SrAs2O4 (C2) by r²SCAN+rVV10 => highest phonon frequency 825 cm-1, highest longitudinal phonon frequency at gamma 825 cm-1
K3MnCrO8 (R3m) by r2SCAN => highest phonon frequency 1029 cm-1, highest longitudinal phonon frequency at gamma 1027 cm-1, mean phonon frequency 355 cm-1, Debye temperature of the mean phonon frequency 681 K, widest phonon gap 477 cm-1, zero point energy 66.0 meV/atom
AlSbO3 (R-3) by r²SCAN+rVV10 => highest phonon frequency 823 cm-1, highest longitudinal phonon frequency at gamma 823 cm-1, mean phonon frequency 418 cm-1, Debye temperature of the mean phonon frequency 801 K, widest phonon gap 15 cm-1, zero point energy 77.7 meV/atom
LiSrP (P6_3/mmc) by r2SCAN => highest phonon frequency 447 cm-1, highest longitudinal phonon frequency at gamma 447 cm-1, mean phonon frequency 221 cm-1, Debye temperature of the mean phonon frequency 424 K, widest phonon gap 91 cm-1, zero point energy 41.1 meV/atom
CsDyS2 (P6_3/mmc) by r²SCAN+rVV10 => highest phonon frequency 294 cm-1, highest longitudinal phonon frequency at gamma 294 cm-1, mean phonon frequency 154 cm-1, Debye temperature of the mean phonon frequency 295 K, widest phonon gap 34 cm-1, zero point energy 28.6 meV/atom
PuH2CP2O6 (C2/m) by r2SCAN => highest phonon frequency 3083 cm-1, highest longitudinal phonon frequency at gamma 3083 cm-1, mean phonon frequency 692 cm-1, Debye temperature of the mean phonon frequency 1327 K, widest phonon gap 1605 cm-1, zero point energy 128.6 meV/atom
CaSO4 (P6222) by r2SCAN => highest phonon frequency 1231 cm-1, highest longitudinal phonon frequency at gamma 1231 cm-1, mean phonon frequency 488 cm-1, Debye temperature of the mean phonon frequency 937 K, widest phonon gap 337 cm-1, zero point energy 90.8 meV/atom
Sn2P2S6 (P2_1/c) by r2SCAN => highest phonon frequency 594 cm-1, highest longitudinal phonon frequency at gamma 593 cm-1, mean phonon frequency 232 cm-1, Debye temperature of the mean phonon frequency 446 K, widest phonon gap 98 cm-1, zero point energy 43.2 meV/atom
BaSr2CaSb2O (I4mm) by r²SCAN+rVV10 => highest phonon frequency 382 cm-1, highest longitudinal phonon frequency at gamma 337 cm-1, mean phonon frequency 138 cm-1, Debye temperature of the mean phonon frequency 265 K, widest phonon gap 56 cm-1, zero point energy 25.7 meV/atom
Ga3AlP4 (I-42m) by r2SCAN => highest phonon frequency 463 cm-1, highest longitudinal phonon frequency at gamma 463 cm-1, mean phonon frequency 266 cm-1, Debye temperature of the mean phonon frequency 510 K, widest phonon gap 36 cm-1, zero point energy 49.4 meV/atom
PrPt3B (P4mm) by r2SCAN => highest phonon frequency 582 cm-1, mean phonon frequency 179 cm-1, Debye temperature of the mean phonon frequency 344 K, widest phonon gap 188 cm-1, zero point energy 33.4 meV/atom, isochoric specific heat at 298 K 0.155 J/(g K)
BaZrSi2O7 (P21/c) by r2SCAN => highest phonon frequency 1096 cm-1, highest longitudinal phonon frequency at gamma 1096 cm-1, mean phonon frequency 444 cm-1, Debye temperature of the mean phonon frequency 851 K, widest phonon gap 133 cm-1, zero point energy 82.5 meV/atom